First-principles data

At the DD-RSH-CAM level, a substitutional iridium impurity at the silicon site (Ir<sub>Si</sub>) in tetragonal GeSi<sub>3</sub> (P-4m2, #115) (ordered alloy, Wyckoff position 1c coordinated by 4 Si atoms at 2.36 Å on average) shows a shortest Ir–Si separation, defect charge +1 of 2.30 Å, an off-centre displacement of the Ir atom at charge +1 of 0.06 Å, a shortest Ir–Si separation, defect charge 0 of 2.30 Å, an off-centre displacement of the Ir atom at charge 0 of 0.09 Å, a shortest Ir–Si separation, defect charge -1 of 2.27 Å and an off-centre displacement of the Ir atom at charge -1 of 0.25 Å.